Simulation summary

| formula | space group | system | functional | remark | result |
|---|---|---|---|---|---|
| Hf3Cu2Zn3 | P-62m | - | OFR2 | - | electronic density of states near the Fermi level (within about 0.4 eV) 0.783 states/eV per atom |
| Ti8In(100) surface | I4/mmm | 17.7 Å thick film | r2SCAN | - | vacuum work function 3.2 eV |
| Cd3Hg2SeS4 | Imm2 | - | Stillinger-Weber (force field) | - | K0 62 GPa |
| SnTiO3 | - | neutral Ti vacancy in a sheet, 30-atom cell | PBEsol | doubtful | vacuum work function 5.2 eV |
| ThOPo | P4/nmm | - | r2SCAN+D3(BJ) | - | effective mass of electrons 0.46 mₑ |
| Zr3GeO8 | I-42m | Sn substituting for Ge, 1 in 4 | r2SCAN | - | a-axis length 5.038 Å; c lattice constant 10.50 Å; doped-site bond distance d_avg, averaged over the 4 nearest neighbours 1.950 Å; relative change in volume per atom 1.024 % |
| Ti2Ni2GeSi | Pmc21 | (010) surface, 21.1 Å film | HISS | - | calculated Eg 0.0 eV |
| orthorhombic SrSnO3 | Pnma | In_{Sn} center, dopant: In, 25% | DSH | - | calculated ε(lowest unoccupied) − ε(highest occupied) 0.000 eV |